PbMnWO6 (space group P312) | WC | largest single-site spin moment (m_max): 2.666 μB
InAl5P2Sb4 (space group Cm) | r2SCAN-L | hole effective mass mh* harmonically averaged over directions: 0.223 m_e
LiBaSbICl5 (space group P1) | TASK | average electron effective mass: 0.99 m_e
FeCo10Ni (space group Pmm2), P = 20 GPa | PBEsol | a: 2.398 Å | cell parameter along the b axis: 11.68 Å | cell parameter along the c axis: 4.159 Å | crystal density: 10.03 g/cm3 | mean nearest-neighbour (NN) spacing: 2.381 Å | minimum distance from Co to its nearest neighbors: 2.373 Å